monoclinic HfO2 [P21/c], Ba on Hf's site next to N on O's site, charge +2, spin 1/2, on the O site with 3 Hf at a mean 2.08 Å, about C1 symmetry, nucleus: O with 1 N at 1.36 Å, 2 Hf at 2.15 to 2.27 Å and 1 Ba at 2.54 Å, 1.36 Å from the atom with the most spin by HSE06 => oxygen-17 hyperfine interaction tensor eigenvalue closest to zero 9.20 MHz, principal component of A(¹⁷O) with the second-largest magnitude 12.6 MHz, oxygen-17 hyperfine interaction tensor eigenvalue farthest from zero -66.4 MHz, A_iso^core(¹⁷O) 19.2 MHz